Computed values

1. orthorhombic Cs2ZnZrSe4 [Fddd, orthorhombic]: r2SCAN meta-GGA ρ 2.97 g cm⁻³, E_coh per atom 3.65 eV atom⁻¹
2. monoclinic CsAl2Hf2F15 [C2, monoclinic]: r2SCAN meta-GGA ρ 4.58 g cm⁻³, energy relative to competing phases 49 meV atom⁻¹, E_coh per atom 5.56 eV atom⁻¹
3. orthorhombic CsAgHfSe2S [Pnma, orthorhombic]: r²SCAN+rVV10 ρ 6.25 g cm⁻³, energy relative to competing phases -21 meV atom⁻¹, E_coh per atom 4.52 eV atom⁻¹
4. hexagonal RbHf4N5 [P6_3mc, hexagonal]: r2SCAN meta-GGA ρ 10.88 g cm⁻³, energy relative to competing phases 18 meV atom⁻¹, E_coh per atom 6.70 eV atom⁻¹, DOS at E_F 0.06 per eV per atom
5. Nd2AgHg3 [Fmmm]: r2SCAN meta-GGA ρ 11.21 g cm⁻³, energy relative to competing phases -6 meV atom⁻¹, DOS at E_F 0.55 per eV per atom
6. Mo7MnGe8Si8 [I4mm]: r2SCAN meta-GGA ρ 7.54 g cm⁻³, energy relative to competing phases 89 meV atom⁻¹, E_coh per atom 4.84 eV atom⁻¹, DOS at E_F 0.09 per eV per atom
7. CrTi4N5 [I4/mmm]: r2SCAN meta-GGA ρ 5.55 g cm⁻³, energy relative to competing phases 16 meV atom⁻¹, E_coh per atom 6.33 eV atom⁻¹, DOS at E_F 0.35 per eV per atom
8. orthorhombic Mg2SeS [Pmma, orthorhombic]: r2SCAN meta-GGA ρ 2.92 g cm⁻³, E_coh per atom 3.74 eV atom⁻¹
9. tetragonal Fe4B [P-42_1c, tetragonal]: r2SCAN meta-GGA ρ 7.24 g cm⁻³, energy relative to competing phases 168 meV atom⁻¹, E_coh per atom 4.95 eV atom⁻¹, DOS at E_F 0.50 per eV per atom [observed: Fe4B (amorphous): density 7.4 g/cm³ (metallic glass)]
10. tetragonal DyPaO4 [I4_1/a, tetragonal]: r2SCAN meta-GGA ρ 9.81 g cm⁻³, energy relative to competing phases 12 meV atom⁻¹
11. orthorhombic NbGa2 [Fddd, orthorhombic]: r2SCAN meta-GGA ρ 7.79 g cm⁻³, energy relative to competing phases 207 meV atom⁻¹, E_coh per atom 4.21 eV atom⁻¹, DOS at E_F 0.80 per eV per atom
12. Fe3Pt5Si [P4/mmm]: r2SCAN meta-GGA ρ 14.92 g cm⁻³, energy relative to competing phases 21 meV atom⁻¹, E_coh per atom 5.69 eV atom⁻¹, DOS at E_F 0.44 per eV per atom
13. orthorhombic Nd2Se2S [Pnma, orthorhombic]: r²SCAN+rVV10 ρ 6.16 g cm⁻³, energy relative to competing phases 29 meV atom⁻¹
14. cubic Li3Pd [Fm-3m, cubic]: r2SCAN meta-GGA ρ 3.65 g cm⁻³, energy relative to competing phases 6 meV atom⁻¹, E_coh per atom 2.47 eV atom⁻¹, DOS at E_F 0.25 per eV per atom
15. hexagonal Co2Ni3Sb [P6_3/m, hexagonal]: r2SCAN meta-GGA ρ 8.53 g cm⁻³, energy relative to competing phases 106 meV atom⁻¹, E_coh per atom 4.32 eV atom⁻¹, DOS at E_F 0.75 per eV per atom
16. tellurite (tellurium(IV) oxide): r²SCAN+rVV10 ρ 5.71 g cm⁻³, E_coh per atom 3.81 eV atom⁻¹ [observed: density 5.9 g/cm³ (orthorhombic, 298 K); TeO2 (P41212): cohesive energy 3.57 eV per atom (heats of formation)]
17. orthorhombic K2PtSb2 [Cmcm, orthorhombic]: r²SCAN+rVV10 ρ 5.38 g cm⁻³, energy relative to competing phases 9 meV atom⁻¹, E_coh per atom 3.24 eV atom⁻¹
18. tetragonal Ta9Au2 [I4/mmm, tetragonal]: r2SCAN meta-GGA ρ 17.14 g cm⁻³, energy relative to competing phases 16 meV atom⁻¹, E_coh per atom 7.15 eV atom⁻¹, DOS at E_F 0.95 per eV per atom
19. TaNiAl [Cmcm]: r2SCAN meta-GGA ρ 10.66 g cm⁻³, energy relative to competing phases -1 meV atom⁻¹, E_coh per atom 5.89 eV atom⁻¹, DOS at E_F 0.48 per eV per atom
20. LiNO3 [R-3]: r²SCAN+rVV10 ρ 2.13 g cm⁻³, energy relative to competing phases 92 meV atom⁻¹, E_coh per atom 3.99 eV atom⁻¹ [observed: LiNO3 (R-3c): density 2.38 g/cm³ (given as specific gravity)]
21. hexagonal CsNdSe2 [P6_3/mmc, hexagonal]: r²SCAN+rVV10 ρ 5.30 g cm⁻³, energy relative to competing phases -120 meV atom⁻¹
22. Cu5CdV2O12 [Pn-3]: r2SCAN meta-GGA ρ 6.26 g cm⁻³, energy relative to competing phases 99 meV atom⁻¹, E_coh per atom 4.53 eV atom⁻¹, DOS at E_F 0.24 per eV per atom
23. W2Mn4Si5 [Ibam]: r2SCAN meta-GGA ρ 8.76 g cm⁻³, energy relative to competing phases 49 meV atom⁻¹, E_coh per atom 5.03 eV atom⁻¹, DOS at E_F 0.64 per eV per atom
24. tetragonal SrLaPt6P2 [P4mm, tetragonal]: r2SCAN meta-GGA ρ 13.24 g cm⁻³, energy relative to competing phases 46 meV atom⁻¹, E_coh per atom 5.66 eV atom⁻¹, DOS at E_F 0.58 per eV per atom
25. rhombohedral thallium(I) hexafluoroantimonate [R-3, rhombohedral]: r2SCAN meta-GGA ρ 5.66 g cm⁻³, energy relative to competing phases -169 meV atom⁻¹, E_coh per atom 3.71 eV atom⁻¹
26. rhombohedral Lu15Co16Ni17 [R-3m, rhombohedral]: r2SCAN meta-GGA ρ 11.01 g cm⁻³, energy relative to competing phases 10 meV atom⁻¹, E_coh per atom 4.91 eV atom⁻¹, DOS at E_F 0.66 per eV per atom
27. hcp elemental iron: r2SCAN meta-GGA ρ 7.62 g cm⁻³, energy relative to competing phases 168 meV atom⁻¹, E_coh per atom 4.50 eV atom⁻¹, DOS at E_F 1.04 per eV per atom [observed: density 8.28 g/cm³ (ϵ (hcp), 300 K, high-pressure phase, extrapolated to zero pressure); Fe (Im-3m): cohesive energy 415.5 kJ/mol]
28. orthorhombic YScN2 [Pna2_1, orthorhombic]: r2SCAN meta-GGA ρ 4.40 g cm⁻³, energy relative to competing phases 155 meV atom⁻¹, E_coh per atom 6.35 eV atom⁻¹
29. rhombohedral DyInTe2 [R-3m, rhombohedral]: r²SCAN+rVV10 ρ 6.69 g cm⁻³, DOS at E_F 0.021 per eV per atom
30. GdAuO3 [Pbcm]: r2SCAN meta-GGA ρ 9.70 g cm⁻³, energy relative to competing phases -40 meV atom⁻¹, E_coh per atom 5.23 eV atom⁻¹
31. cubic Mo3Ni20B6 [Fm-3m, cubic]: GGA-PBEsol ρ 8.97 g cm⁻³, energy relative to competing phases 0 meV atom⁻¹, DOS at E_F 0.69 per eV per atom
32. Au2SiS3 [C222]: r²SCAN+rVV10 ρ 6.03 g cm⁻³, energy relative to competing phases 80 meV atom⁻¹, E_coh per atom 3.94 eV atom⁻¹